DFT results

crystal	symmetry	case	method	remark	result
β-SiC	-	gold-on-silicon substitution (AuSi), defect conc. 1E20/cm³, zero charge, 3 unpaired e⁻	PBEsol (partly with r²SCAN force constants) + T-matrix and Boltzmann transport	the same calculation in r2SCAN missed its lab check; leaves out scattering by the defect's spin or reorientation; from a small supercell, whose images affect the defect strongly	mean phonon-defect scattering rate (2 THz) 11 ns⁻¹; mean phonon-defect scattering rate (3 THz) 1100 ns⁻¹; mean phonon-defect scattering rate (4 THz) 68 ns⁻¹; mean phonon-defect scattering rate (6 THz) 39 ns⁻¹; mean phonon-defect scattering rate (8 THz) 80 ns⁻¹; mean phonon-defect scattering rate (12 THz) 110 ns⁻¹
diamond-cubic Ge	Fd-3m	interstitial Ni, neutral, 1e20 defects/cm³	r²SCAN + T-matrix and Boltzmann transport	this method missed its lab check; rough, as an atom is too loosely held to be harmonic	mean phonon-defect scattering rate (0.5 THz) 0.015 ns⁻¹; mean phonon-defect scattering rate (1 THz) 0.35 ns⁻¹; mean phonon-defect scattering rate (1.5 THz) 26 ns⁻¹; mean phonon-defect scattering rate (2 THz) 48 ns⁻¹; mean phonon-defect scattering rate (3 THz) 72 ns⁻¹; mean phonon-defect scattering rate (4 THz) 28 ns⁻¹
monoclinic HfO2	P21/c	Na on Hf's site, charge -3, no free-carrier scattering, 1e20 defects/cm³	PBEsol (partly with r²SCAN force constants) + T-matrix and Boltzmann transport	the same calculation in r2SCAN missed its lab check on dopants that give free carriers; the defect's scattering is probably a little low; the host's anharmonic force constants fit less well than usual	mean phonon-defect scattering rate (1.5 THz) 7.7 ns⁻¹; mean phonon-defect scattering rate (2 THz) 24 ns⁻¹; mean phonon-defect scattering rate (3 THz) 74 ns⁻¹; mean phonon-defect scattering rate (4 THz) 90 ns⁻¹; mean phonon-defect scattering rate (6 THz) 120 ns⁻¹; mean phonon-defect scattering rate (8 THz) 130 ns⁻¹
GaAs	-	silver-on-gallium substitution (AgGa), q = -2, defect density 1×10²⁰ cm⁻³, without phonon-carrier scattering	HSE06 (partly with r²SCAN force constants) + T-matrix and Boltzmann transport	the same calculation in r2SCAN missed its lab check on dopants that give free carriers; the defect's scattering is probably a little low	mean phonon-defect scattering rate (0.5 THz) 0.034 ns⁻¹; mean phonon-defect scattering rate (1 THz) 1.0 ns⁻¹; mean phonon-defect scattering rate (1.5 THz) 81 ns⁻¹; mean phonon-defect scattering rate (2 THz) 62 ns⁻¹; mean phonon-defect scattering rate (3 THz) 59 ns⁻¹; mean phonon-defect scattering rate (4 THz) 4.9 ns⁻¹
GaN	-	chlorine-on-nitrogen substitution (ClN), q = +2, defect density 1×10²⁰ cm⁻³, without phonon-carrier scattering	r²SCAN + T-matrix and Boltzmann transport	this method missed its lab check on dopants that give free carriers; the defect's scattering is probably a little low	mean phonon-defect scattering rate (1 THz) 0.060 ns⁻¹; mean phonon-defect scattering rate (1.5 THz) 0.35 ns⁻¹; mean phonon-defect scattering rate (2 THz) 1.5 ns⁻¹; mean phonon-defect scattering rate (3 THz) 47 ns⁻¹; mean phonon-defect scattering rate (4 THz) 92 ns⁻¹; mean phonon-defect scattering rate (6 THz) 71 ns⁻¹
AlN	-	carbon-on-aluminum substitution (CAl), charge state -1, off-center C, free-carrier scattering neglected, defect concentration 1×10²⁰ cm⁻³	PBEsol (partly with r²SCAN force constants) + T-matrix and Boltzmann transport	the same calculation in r2SCAN missed its lab check on dopants that give free carriers; the defect's scattering is probably a little low	mean phonon-defect scattering rate (2 THz) 0.46 ns⁻¹; mean phonon-defect scattering rate (3 THz) 2.6 ns⁻¹; mean phonon-defect scattering rate (4 THz) 9.9 ns⁻¹; mean phonon-defect scattering rate (6 THz) 120 ns⁻¹; mean phonon-defect scattering rate (8 THz) 140 ns⁻¹; mean phonon-defect scattering rate (12 THz) 140 ns⁻¹
ZnInGaO4	#160	hafnium-on-gallium substitution (HfGa), ordered approximant, net defect charge +1 e, 1×10²⁶ defects/m³, e-ph scattering omitted	PBEsol (partly with r²SCAN force constants) + T-matrix and Boltzmann transport	the same calculation in r2SCAN missed its lab check on dopants that give free carriers; the defect's scattering is probably a little low; the real, disordered material conducts heat much less well	mean phonon-defect scattering rate (0.5 THz) 0.021 ns⁻¹; mean phonon-defect scattering rate (1 THz) 0.39 ns⁻¹; mean phonon-defect scattering rate (1.5 THz) 2.7 ns⁻¹; mean phonon-defect scattering rate (2 THz) 14 ns⁻¹; mean phonon-defect scattering rate (3 THz) 46 ns⁻¹; mean phonon-defect scattering rate (4 THz) 38 ns⁻¹
bixbyite In2O3	#206	arsenic-on-indium substitution (AsIn), S6 site of the In sublattice, net charge +2, 1x10^20 defects per cm^3, ignoring scattering by free electrons and holes	r²SCAN + T-matrix and Boltzmann transport	this method missed its lab check on dopants that give free carriers; the defect's scattering is probably a little low	mean phonon-defect scattering rate (0.5 THz) 0.012 ns⁻¹; mean phonon-defect scattering rate (1 THz) 0.20 ns⁻¹; mean phonon-defect scattering rate (1.5 THz) 1.1 ns⁻¹; mean phonon-defect scattering rate (2 THz) 3.8 ns⁻¹; mean phonon-defect scattering rate (3 THz) 34 ns⁻¹; mean phonon-defect scattering rate (4 THz) 77 ns⁻¹
AlAs	-	tantalum-on-aluminum substitution (TaAl), defect conc. 1E20/cm³, zero charge, 2 unpaired e⁻	r²SCAN + T-matrix and Boltzmann transport	this method missed its lab check; leaves out scattering by the defect's spin or reorientation	mean phonon-defect scattering rate (0.5 THz) 0.085 ns⁻¹; mean phonon-defect scattering rate (1 THz) 2.1 ns⁻¹; mean phonon-defect scattering rate (1.5 THz) 34 ns⁻¹; mean phonon-defect scattering rate (2 THz) 210 ns⁻¹; mean phonon-defect scattering rate (3 THz) 68 ns⁻¹; mean phonon-defect scattering rate (4 THz) 54 ns⁻¹
C	Fd-3m	O on C's site, charge +1, 1 unpaired electron, no free-carrier scattering, 1e20 defects/cm³	PBEsol (partly with r²SCAN force constants) + T-matrix and Boltzmann transport	the same calculation in r2SCAN missed its lab check on dopants that give free carriers; leaves out scattering by the defect's spin or reorientation; from a small supercell, whose images affect the defect strongly	mean phonon-defect scattering rate (4 THz) 0.23 ns⁻¹; mean phonon-defect scattering rate (6 THz) 1.3 ns⁻¹; mean phonon-defect scattering rate (8 THz) 5.3 ns⁻¹; mean phonon-defect scattering rate (12 THz) 62 ns⁻¹; mean phonon-defect scattering rate (16 THz) 150 ns⁻¹; mean phonon-defect scattering rate (24 THz) 92 ns⁻¹
BN	#216	phosphorus-on-boron substitution (PB), neutral defects at 1e20 cm⁻³	PBEsol (partly with r²SCAN force constants) + T-matrix and Boltzmann transport	the same calculation in r2SCAN missed its lab check; from a small supercell, whose images affect the defect strongly	mean phonon-defect scattering rate (3 THz) 0.41 ns⁻¹; mean phonon-defect scattering rate (4 THz) 1.6 ns⁻¹; mean phonon-defect scattering rate (6 THz) 19 ns⁻¹; mean phonon-defect scattering rate (8 THz) 190 ns⁻¹; mean phonon-defect scattering rate (12 THz) 170 ns⁻¹; mean phonon-defect scattering rate (16 THz) 140 ns⁻¹
InP	-	interstitial boron (B_i), q = +1, defect density 1×10²⁰ cm⁻³, without phonon-carrier scattering	r²SCAN + T-matrix and Boltzmann transport	this method missed its lab check on dopants that give free carriers; the defect's scattering is probably a little low	mean phonon-defect scattering rate (0.5 THz) 0.089 ns⁻¹; mean phonon-defect scattering rate (1 THz) 4.5 ns⁻¹; mean phonon-defect scattering rate (1.5 THz) 93 ns⁻¹; mean phonon-defect scattering rate (2 THz) 49 ns⁻¹; mean phonon-defect scattering rate (3 THz) 36 ns⁻¹
beta-Ga2O3	-	chromium-on-gallium substitution (CrGa), octahedral Ga site, neutral charge state with 3 unpaired electrons, defect concentration 1×10²⁰ cm⁻³	HSE06 (partly with r²SCAN force constants) + T-matrix and Boltzmann transport	the same calculation in r2SCAN missed its lab check; leaves out scattering by the defect's spin or reorientation; the longest shear waves are probably too slow	mean phonon-defect scattering rate (1 THz) 0.045 ns⁻¹
Si	-	interstitial chromium (Cr_i), defect density 1e20 cm-3, +1 charge state, 5 unpaired spins, electron-phonon scattering not included	HSE06 (partly with r²SCAN force constants) + T-matrix and Boltzmann transport	the same calculation in r2SCAN missed its lab check on dopants that give free carriers; leaves out scattering by the defect's spin or reorientation	mean phonon-defect scattering rate (1 THz) 0.11 ns⁻¹; mean phonon-defect scattering rate (1.5 THz) 0.72 ns⁻¹; mean phonon-defect scattering rate (2 THz) 3.5 ns⁻¹; mean phonon-defect scattering rate (3 THz) 100 ns⁻¹; mean phonon-defect scattering rate (4 THz) 110 ns⁻¹; mean phonon-defect scattering rate (6 THz) 120 ns⁻¹
alpha-Al2O3	#167	lead-on-aluminum substitution (PbAl), q = +1, defect density 1×10²⁰ cm⁻³, without phonon-carrier scattering	HSE06 (partly with r²SCAN force constants) + T-matrix and Boltzmann transport	the same calculation in r2SCAN missed its lab check on dopants that give free carriers; the defect's scattering is probably a little low	mean phonon-defect scattering rate (2 THz) 7.5 ns⁻¹; mean phonon-defect scattering rate (3 THz) 270 ns⁻¹; mean phonon-defect scattering rate (4 THz) 370 ns⁻¹; mean phonon-defect scattering rate (6 THz) 91 ns⁻¹; mean phonon-defect scattering rate (8 THz) 110 ns⁻¹; mean phonon-defect scattering rate (12 THz) 150 ns⁻¹
cubic BAs	#216	interstitial hydrogen (H_i), uncharged, spin moment 1 μ_B per defect, 1e20 defects per cm³	r²SCAN + T-matrix and Boltzmann transport	this method missed its lab check; leaves out scattering by the defect's spin or reorientation; rough, as an atom is too loosely held to be harmonic	mean phonon-defect scattering rate (1.5 THz) 0.24 ns⁻¹; mean phonon-defect scattering rate (2 THz) 0.90 ns⁻¹; mean phonon-defect scattering rate (3 THz) 8.9 ns⁻¹; mean phonon-defect scattering rate (4 THz) 88 ns⁻¹; mean phonon-defect scattering rate (6 THz) 39 ns⁻¹; mean phonon-defect scattering rate (8 THz) 27 ns⁻¹
AlSb	F-43m	vacancy on Al's site, charge -3, no free-carrier scattering, 1e20 defects/cm³	PBEsol (partly with r²SCAN force constants) + T-matrix and Boltzmann transport	the same calculation in r2SCAN missed its lab check on dopants that give free carriers; the defect's scattering is probably a little low; the change in the bonds probably reaches beyond the atoms calculated; from a small supercell, whose images affect the defect strongly; a lower structure may have been missed; this charge state may not be the stable one	mean phonon-defect scattering rate (0.5 THz) 0.32 ns⁻¹; mean phonon-defect scattering rate (1 THz) 7.6 ns⁻¹; mean phonon-defect scattering rate (1.5 THz) 61 ns⁻¹; mean phonon-defect scattering rate (2 THz) 79 ns⁻¹; mean phonon-defect scattering rate (3 THz) 120 ns⁻¹
beta-Si3N4	-	interstitial aluminum (Al_i), q = +3, defect density 1×10²⁰ cm⁻³, without phonon-carrier scattering	PBEsol (partly with r²SCAN force constants) + T-matrix and Boltzmann transport	the same calculation in r2SCAN missed its lab check on dopants that give free carriers; the defect's scattering is probably a little low; this method makes the pure crystal's conductivity far too high	mean phonon-defect scattering rate (2 THz) 0.80 ns⁻¹; mean phonon-defect scattering rate (3 THz) 7.1 ns⁻¹; mean phonon-defect scattering rate (4 THz) 130 ns⁻¹; mean phonon-defect scattering rate (6 THz) 89 ns⁻¹; mean phonon-defect scattering rate (8 THz) 95 ns⁻¹; mean phonon-defect scattering rate (12 THz) 74 ns⁻¹
wurtzite ZnO	P63mc	Mg on Zn's site, neutral, 1e20 defects/cm³	HSE06 (partly with r²SCAN force constants) + T-matrix and Boltzmann transport	the same calculation in r2SCAN missed its lab check	mean phonon-defect scattering rate (1.5 THz) 0.36 ns⁻¹; mean phonon-defect scattering rate (2 THz) 1.1 ns⁻¹; mean phonon-defect scattering rate (3 THz) 8.1 ns⁻¹; mean phonon-defect scattering rate (4 THz) 25 ns⁻¹
zinc blende GeSi	-	interstitial tungsten (W_i), modeled as ordered, uncharged defects at 1E20/cm³	r²SCAN + T-matrix and Boltzmann transport	this method missed its lab check; the real, disordered material conducts heat much less well	mean phonon-defect scattering rate (0.5 THz) 0.072 ns⁻¹; mean phonon-defect scattering rate (1 THz) 1.4 ns⁻¹; mean phonon-defect scattering rate (1.5 THz) 9.2 ns⁻¹; mean phonon-defect scattering rate (2 THz) 44 ns⁻¹; mean phonon-defect scattering rate (3 THz) 150 ns⁻¹; mean phonon-defect scattering rate (4 THz) 150 ns⁻¹
argutite (GeO2)	-	indium-on-germanium substitution (InGe), q = -1, defect density 1×10²⁰ cm⁻³, without phonon-carrier scattering	PBEsol (partly with r²SCAN force constants) + T-matrix and Boltzmann transport	the same calculation in r2SCAN missed its lab check on dopants that give free carriers; the defect's scattering is probably a little low	mean phonon-defect scattering rate (1.5 THz) 0.50 ns⁻¹; mean phonon-defect scattering rate (2 THz) 2.0 ns⁻¹; mean phonon-defect scattering rate (3 THz) 95 ns⁻¹; mean phonon-defect scattering rate (4 THz) 83 ns⁻¹; mean phonon-defect scattering rate (6 THz) 76 ns⁻¹; mean phonon-defect scattering rate (8 THz) 100 ns⁻¹
bromellite (BeO)	-	magnesium-on-beryllium substitution (MgBe), neutral defects at 1e20 cm⁻³	PBEsol (partly with r²SCAN force constants) + T-matrix and Boltzmann transport	the same calculation in r2SCAN missed its lab check	mean phonon-defect scattering rate (3 THz) 1.1 ns⁻¹; mean phonon-defect scattering rate (4 THz) 5.6 ns⁻¹; mean phonon-defect scattering rate (6 THz) 150 ns⁻¹; mean phonon-defect scattering rate (8 THz) 160 ns⁻¹; mean phonon-defect scattering rate (12 THz) 71 ns⁻¹; mean phonon-defect scattering rate (16 THz) 52 ns⁻¹
MgO	-	vacancy on the O sublattice, neutral defects at 1e20 cm⁻³	r²SCAN + T-matrix and Boltzmann transport	this method missed its lab check; the change in the bonds probably reaches beyond the atoms calculated; a lower structure may have been missed; this charge state may not be the stable one	mean phonon-defect scattering rate (2 THz) 0.23 ns⁻¹; mean phonon-defect scattering rate (3 THz) 1.0 ns⁻¹; mean phonon-defect scattering rate (4 THz) 3.0 ns⁻¹; mean phonon-defect scattering rate (6 THz) 15 ns⁻¹; mean phonon-defect scattering rate (8 THz) 47 ns⁻¹; mean phonon-defect scattering rate (12 THz) 52 ns⁻¹
CdTe	-	zinc-on-cadmium substitution (ZnCd), neutral defects at 1e20 cm⁻³	HSE06 (partly with r²SCAN force constants) + T-matrix and Boltzmann transport	the same calculation in r2SCAN missed its lab check; a lower structure may have been missed; this charge state may not be the stable one	mean phonon-defect scattering rate (0.5 THz) 0.10 ns⁻¹; mean phonon-defect scattering rate (1 THz) 5.3 ns⁻¹; mean phonon-defect scattering rate (1.5 THz) 29 ns⁻¹